DFT results

[r2SCAN] Co3Cu5 [R-3m]: theoretical band-gap energy = 0.00 eV
[r2SCAN] ScNi2B [P6222]: theoretical density = 5.97 g/cm^3, energy above the convex hull of competing phases = 33 meV atom⁻¹, cohesive energy = 5.43 eV atom⁻¹, DOS at the Fermi level = 0.19 per eV per atom
[r2SCAN] Mg2MnH7 [P42nm]: theoretical minimum vertical gap between the valence and conduction bands = 2.42 eV
[r2SCAN] antifluorite Rb2O [Fm-3m], (111) surface plane: ionization potential = 1.69 eV
[r2SCAN] Mg2Sc2Te5 [Cm]: theoretical density = 4.83 g/cm^3, energy above the convex hull of competing phases = 30 meV atom⁻¹, cohesive energy = 3.78 eV atom⁻¹
[r2SCAN] BaFe2S4 [P4/nbm]: theoretical density = 3.60 g/cm^3, energy above the convex hull of competing phases = -54 meV atom⁻¹, cohesive energy = 4.49 eV atom⁻¹
[HSE06] Ga2IrO6 [P321]: theoretical minimum vertical gap between the valence and conduction bands = 1.74 eV
[HSE06] Pb2FeRuO6 [C2/m]: theoretical minimum vertical gap between the valence and conduction bands = 1.71 eV